LAK on r2SCAN geometries predicts that an O atom (bonded to 3 In and 1 Ga; 2.96 Å from the defect) at an O vacancy (charge 0; the missing O was bonded to 3 In; nearest metals In at 1.8 Å, In at 1.9 Å, In at 2.3 Å, Ga at 3.2 Å and Zn at 3.6 Å) in underdense amorphous InGaZnO₄ of density 4.75 g/cm³ (remark: such values missed their lab check; a learned potential made the glass) has an oxygen-17 quadrupolar coupling C_Q of 0.95 MHz. r2SCAN predicts that an O atom (bonded to 2 In, 1 Ga and 1 Zn; 3.03 Å from the defect) at interstitial H (charge -1; as H on metal; nearest metals In at 1.8 Å, Ga at 2.3 Å, Ga at 2.7 Å, Zn at 2.8 Å and Zn at 3.0 Å) in amorphous In-Ga-Zn oxide (In:Ga:Zn = 4:2:3) (remark: such values missed their lab check; a learned potential made the glass; usually not the lowest form at this charge) has an oxygen-17 quadrupolar coupling C_Q of 2.22 MHz and an asymmetry parameter η of the electric field gradient tensor of 0.05. LAK on r2SCAN geometries predicts that an O atom (bonded to 3 In and 1 Ga; 3.05 Å from the defect) at an O vacancy holding one H (charge +1; as H on metal; the missing O was bonded to 1 In, 1 Ga and 1 Zn; nearest metals Ga at 1.8 Å, In at 2.3 Å, Zn at 2.6 Å, Ga at 3.3 Å and Zn at 3.5 Å) in amorphous In-Ga-Zn oxide (In:Ga:Zn = 2:1:1) (remark: such values missed their lab check; a learned potential made the glass) has an oxygen-17 quadrupolar coupling C_Q of 2.54 MHz. LAK on r2SCAN geometries gives an O atom (bonded to 1 Ga and 2 Zn; 2.93 Å from the defect) at interstitial H (charge -1; as H on metal; nearest metals Zn at 1.7 Å, Ga at 1.9 Å, Ga at 2.5 Å, Ga at 2.8 Å and Zn at 3.1 Å) in amorphous In-Ga-Zn oxide (In:Ga:Zn = 1:2:1) (remark: such values missed their lab check; a learned potential made the glass; usually not the lowest form at this charge; includes a lasting rearrangement of the glass) an oxygen-17 quadrupolar coupling C_Q of 4.73 MHz.